DFT results

F$_{6}$K$_{2}$NpRb in P2$_{1}$/c, monoclinic by DFT-r2SCAN → valence-band separation E$_{v1}$ − E$_{v2}$ within the VBM spin channel 0.00 eV
CsI$_{6}$PuV in P312, trigonal by r²SCAN+U+rVV10 → valence-band separation E$_{v1}$ − E$_{v2}$ within the VBM spin channel 0.09 eV, energy spacing ΔE between the α- and β-spin valence-band tops 0.99 eV
FeGa$_{2}$Se$_{4}$ in I$\bar{4}$, tetragonal by DFT-r2SCAN → valence-band separation E$_{v1}$ − E$_{v2}$ within the VBM spin channel 0.78 eV
Cl$_{12}$FeY$_{7}$ in R$\bar{3}$, rhombohedral by r²SCAN+rVV10 → valence-band separation E$_{v1}$ − E$_{v2}$ within the VBM spin channel 0.07 eV
Cs$_{2}$O$_{4}$PtRb$_{2}$ in C2/m, monoclinic by DFT-r2SCAN → valence-band separation E$_{v1}$ − E$_{v2}$ within the VBM spin channel 0.20 eV
CaPaTe$_{4}$Tl$_{2}$ in P2/m, monoclinic by r²SCAN+rVV10 → valence-band separation E$_{v1}$ − E$_{v2}$ within the VBM spin channel 0.68 eV
Cl$_{4}$Os in Cmmm, orthorhombic by r²SCAN+rVV10 → valence-band separation E$_{v1}$ − E$_{v2}$ within the VBM spin channel 0.05 eV
FrMo$_{2}$O$_{8}$V in P$\bar{3}$m1, trigonal by r²SCAN+U → valence-band separation E$_{v1}$ − E$_{v2}$ within the VBM spin channel 0.06 eV
MgGaVO4 in P4122 by r²SCAN+U → valence-band separation E$_{v1}$ − E$_{v2}$ within the VBM spin channel 0.02 eV
Fe$_{2}$Li$_{2}$NpO$_{6}$ in C2/m, monoclinic by r²SCAN+U → valence-band separation E$_{v1}$ − E$_{v2}$ within the VBM spin channel 0.00 eV
CoF$_{5}$Zn in P$\bar{1}$, triclinic by r²SCAN+U → valence-band separation E$_{v1}$ − E$_{v2}$ within the VBM spin channel 0.23 eV
CdNiO$_{6}$Pu in C2/c, monoclinic by r²SCAN+U → valence-band separation E$_{v1}$ − E$_{v2}$ within the VBM spin channel 0.08 eV